Computed values

Calculations on the polar Pca2₁ phase of ZrO2 with 12.5 cat.% Ga and F on 6.25% of anion sites (fully relaxed, one Zr28Ga4O60F4 SQS, uniform shift-across (SA) switching path through Pbcm, O passing through the cation planes) with r²SCAN+rVV10 (remark: not checked against measurements) yield a switching barrier of 133.1 meV per formula unit, an energy of the reversed state relative to the start, with the dopants left in place of 15.8 meV per formula unit and a spontaneous polarization (half the charge switched along c) of 75.8 μC/cm².
Calculations on polar o-ZrO2 with 12.5% of the cations replaced by Ti (σ = 0, Zr28Ti4O64 SQS (one configuration), lowest path found for P reversal of 32 f.u., no constraint on the path) with r²SCAN+rVV10 (remark: not checked against measurements) yield a switching barrier of 16.4 meV per formula unit.
Calculations on wurtzite ZnO with Mg on 66.7% of the cation sites ((0001) film at 0% biaxial strain, one quasi-random Mg32Zn16O48 cell, uniform polarization reversal through the layered hexagonal structure) with LDA (remark: not checked against measurements) yield a switching barrier of 135.3 meV per formula unit and an energy of the reversed state relative to the start, with the dopants left in place of -0.3 meV per formula unit.
Calculations on wurtzite AlN with B on 4.17% of the cation sites ((0001) film at +1% biaxial strain, one quasi-random Al46B2N48 cell, lowest unconstrained path found for polarization reversal in 48 formula units) with PBEsol (remark: not checked against measurements) yield a switching barrier of 80.7 meV per formula unit.
Calculations on polar o-HfO2 with 6.25% of the cations replaced by Si (uniform cation-plane-crossing switching path through Pbcm (oxygen crosses), (111) film, ε_biax = +1%, one quasirandom Hf30Si2O64 cell) with LDA (remark: not checked against measurements) yield a switching barrier of 208.7 meV per formula unit, an energy of the reversed state relative to the start, with the dopants left in place of 5.2 meV per formula unit and a spontaneous polarization (half the charge switched along c) of 81.0 μC/cm².
With r2SCAN, we obtain for cerium-doped Pca2_1 HfO2 (6.25% of cation sites) with the dopants filling neighbouring cation planes perpendicular to the polar c axis successively (zero stress, Hf30Ce2O64 supercell, homogeneous polarization switching via the tetragonal phase) (remark: not checked against measurements) a switching barrier of 68.3 meV per formula unit, an energy of the reversed state relative to the start, with the dopants left in place of 0.0 meV per formula unit and a spontaneous polarization (half the charge switched along c) of 49.6 μC/cm².
Calculations on polar o-Hf0.5Zr0.5O2 with 6.25% of the cations replaced by Ti ((001) film, biaxial strain ε = +1%, one Hf15Zr15Ti2O64 quasirandom cell, lowest-lying unconstrained +P to −P path found, 32 f.u.) with LDA (remark: not checked against measurements; the path passes a structure below both polar states) yield a switching barrier of 36.3 meV per formula unit.
Calculations on the noncentrosymmetric orthorhombic Pca2₁ polymorph of Hf0.25Zr0.75O2 (stress-free, single Zr24Hf8O64 special quasirandom structure, collective polarization reversal through the nonpolar tetragonal intermediate) with r²SCAN+rVV10 (remark: not checked against measurements) yield a switching barrier of 51.6 meV per formula unit and a spontaneous polarization (half the charge switched along c) of 53.7 μC/cm².